Simulation summary

r2SCAN ΔSCF on r2SCAN+rVV10 geometries run on OH/H-terminated Si(100)-(2×1) (one of each per dimer, all OH on the same side of the dimer row), C atom (in C5H9N2, which has no bond to the surface; bonded to 3 H and N; C-N 1.46 Å) of reacted 1,3-dimethylimidazol-2-ylidene (turned into C5H9N2 (with H from the slab, with no bond to the surface)), θ = 0.85 nm⁻² (remark: other products may be lower) finished: C 1s XPS peak position on a binding-energy scale zeroed at the adsorbate-free surface's vacuum level and calibrated with one measured line = 291.44 eV
rev-vdW-DF2//r2SCAN+rVV10 run on Mo(110) (clean surface), reaction MoOCl4 → MoCl4* + O* at a full inhibitor layer of butanal (bound by butanal → C4H7O* + ½ H2; 5.9 per nm²), 1.54 nm² of surface per supercell (remark: not checked against measurements; an unconfirmed saddle; its electronic state is in doubt; the adsorbed precursor is ionized, so this holds only at about one per cell) finished: E_TS − E_IS, with the adsorbed state as initial state (IS) = 2.29 eV